DFT results

Formula, Case, Method, Remark, Shortest N–H bond length [Å], Maximum N–H bond length [Å], r(N-Al) [Å], N–Al bond length to the adsorbate [Å], Acceptor···H separation in the H bond accepted from N–H [Å], Shortest donated H-bond distance d(H···N) [Å]
AlN(0001) with NH2 (θ = 3/4) and NH3 (θ = 1/4) coadsorbed on separate top-layer Al atoms, "surface N atom (bonded to 2 H and Al, and to Al of the adsorbate; accepting an H bond from N, donating 2 H bonds to N; 0.1 Å above the adsorbate-free surface's top heavy atom) beside intact adsorbed AlEt3, coverage 1.00 per nm²", r²SCAN+rVV10, the slab has an unscreened polarization field, 1.03, 1.04, 1.96, 2.11, 2.22, 1.88